Computed values

tetragonal KAlF₄ [I4̄m2, tetragonal] was studied in HSE06+D3(BJ)-ATM, where its theoretical band gap equals 8.6 eV.
orthorhombic ordered In₀.₅Ga₀.₂₅Al₀.₂₅Sb [Pmm2, orthorhombic] (+2% axial strain in the [010] direction) was studied in PBE0@PBE, where its theoretical smallest direct gap equals 1.431 eV.
Within DFT (PBEsol), tetragonal ordered Sn₁.₅Ge₀.₅C [I4̄m2, tetragonal] (+2% axial strain in the [110] direction) is found to have a volume of 20 Å³/atom.
rhombohedral NaAg₄Sb₂ [R3̄m, rhombohedral] (uniaxial [11̄00] strain of +3%, laterally clamped) was studied in rev-vdW-DF2, where its density of states within about 0.2 eV of the Fermi level equals 0.321 states/eV per atom, its energy relative to the unstrained cell equals 5.574 meV/atom and its uniaxial stress, positive in tension equals 2.452 GPa.
Within EAM (force field), trigonal CoCu [P3̄m1, trigonal] is found to have a lowest optical phonon at the zone centre (negative if imaginary) of 79.73 cm⁻¹.
Within DFT (PBE), tetragonal Fe₂Mn₃ [I4/mmm, tetragonal] (remark: not the ground state) is found to have a density of states within about 0.2 eV of the Fermi level of 1.229 states/eV per atom, a spin polarisation near the Fermi level of 49.16 % and a largest spin moment on one atom of 2.086 μB.
In2Ga2PAs2Sb [Pmm2] (-0.8% uniaxial strain along [001]) was studied in PET-OMat-S (machine-learned potential), where its volume equals 27 Å³/atom.
orthorhombic K₅PS₄Cl₂ [Amm2, orthorhombic] was studied in DFT (r2SCAN) (remark: doubtful), where its hole mass (harmonic mean over directions) equals 2.676 m_e.